DFT results

At the ωB97M-V//r2SCAN+rVV10 level, MoO2Cl2 adsorbed on Si(100)-(2×1), with one Br on each dimer atom (coverage 0.85 per nm², intact) (remark: not checked against measurements; at best metastable, as a reacted form is lower in r2SCAN+rVV10) shows an adsorption energy (negative if bound) of -0.37 eV. According to LDA on r2SCAN+rVV10 geometries, a free-standing (001) slab of polar orthorhombic (Pca21) ZrO2 with 6 cation layers (polar axis c, 1×2 cell, with 2 × (OH⁻ added on the positive face and H⁺ added on the negative face), doped with 1 Y for Zr and 1 interstitial H per 53 Å² cell, dopants in the middle layers) (remark: not checked against measurements) has a solution energy, taking up bixbyite Y2O3 and H2O and giving off monoclinic ZrO2 of -0.457 eV per Y.